Calculated properties

According to r²SCAN, K2CuVSe4 (Fddd) (temperature: 300, doping: 20) has a complexity factor (n-type, 10²⁰ carriers/cm³, 300 K) of 1.5, a best-to-worst-axis S²σ ratio at room temperature, at the electron concentration that maximises the best-axis S²σ of 35.8, a complexity factor (p-type, 10²⁰ carriers/cm³, 300 K) of 2.3 and a p-type PF_best/PF_worst at room temperature and the optimal doping for the best axis of 59.2.

According to r²SCAN, B4 Os4 Th1 (P4_2/n) (temperature: 300, doping: 20) has a complexity factor (n-type, 10²⁰ carriers/cm³, 300 K) of 4.0, a best-to-worst-axis S²σ ratio at room temperature, at the electron concentration that maximises the best-axis S²σ of 4.1, a complexity factor (p-type, 10²⁰ carriers/cm³, 300 K) of 3.4 and a two-signed S(300 K) of -14 μV K⁻¹.

According to r²SCAN, FeSi-type RuSi (temperature: 300, doping: 20) has a complexity factor (n-type, 10²⁰ carriers/cm³, 300 K) of 14.1, a best-to-worst-axis S²σ ratio at room temperature, at the electron concentration that maximises the best-axis S²σ of 1.0, a complexity factor (p-type, 10²⁰ carriers/cm³, 300 K) of 2.9 and a p-type PF_best/PF_worst at room temperature and the optimal doping for the best axis of 1.0.

At the r²SCAN level, Sr3Ga2As4 (C2/c) (temperature: 300, doping: 20) shows a complexity factor (n-type, 10²⁰ carriers/cm³, 300 K) of 2.0, a best-to-worst-axis S²σ ratio at room temperature, at the electron concentration that maximises the best-axis S²σ of 1.3, a complexity factor (p-type, 10²⁰ carriers/cm³, 300 K) of 0.8 and a p-type PF_best/PF_worst at room temperature and the optimal doping for the best axis of 3.1.

According to r²SCAN, half-Heusler HfNiSn (temperature: 300, doping: 20) has a complexity factor (n-type, 10²⁰ carriers/cm³, 300 K) of 4.6, a best-to-worst-axis S²σ ratio at room temperature, at the electron concentration that maximises the best-axis S²σ of 1.0, a complexity factor (p-type, 10²⁰ carriers/cm³, 300 K) of 3.2 and a p-type PF_best/PF_worst at room temperature and the optimal doping for the best axis of 1.0.

At the r²SCAN level, As2 Ga2 Sr1 (P6_3/mmc) (temperature: 300, doping: 20) shows a complexity factor (n-type, 10²⁰ carriers/cm³, 300 K) of 6.3, a best-to-worst-axis S²σ ratio at room temperature, at the electron concentration that maximises the best-axis S²σ of 22.5, a complexity factor (p-type, 10²⁰ carriers/cm³, 300 K) of 1.0 and a p-type PF_best/PF_worst at room temperature and the optimal doping for the best axis of 5.9.